DFT results

| compound | symmetry | system | functional | result | observed |
|---|---|---|---|---|---|
| Ba2P2S6 | P21/c | - | HSEsol | magnetization M 0.00 μB per atom | - |
| Ra4CuO5 | Immm | - | r2SCAN+rVV10 | maximum on-site magnetic moment 0.40 μ_B; μ0M 0.00 T; magnetic energy difference ΔE = E_other − EFM (lowest-energy other order) -44 meV per magnetic atom | - |
| Na2TcCl6 | R-3 | - | r2SCAN+rVV10 | maximum on-site magnetic moment 2.06 μ_B; μ0M 0.00 T; magnetic energy difference ΔE = E_other − EFM (lowest-energy other order) -7.3 meV per magnetic atom | - |
| Mg3Fe2O4(OH)4 | P-3m1 | - | HSE06+D3 | E_form -1.93 eV atom⁻¹ | - |
| Pb2Ge3O8 | C2/m | - | GGA-PBE | E_form -1.48 eV atom⁻¹ | - |
| CsH | P63/mmc | - | HSE | calculated electronic band gap 3.14 eV | CsH (Fm-3m): band gap = 4.4 eV (at zero pressure) |
| Tl4Hg3O4 | P2/m | - | r2SCAN+rVV10 | K0 28 GPa | - |
| RbMn4AsSe3 | Amm2 | double counting: following, kelvin: 600 | PBEsol+DMFT at 600 K | magnetic-ion PDOS normalized to the total DOS at the poorer DMFT gap edge (0 when the gap is absent or determined by a wide band) 29 % | - |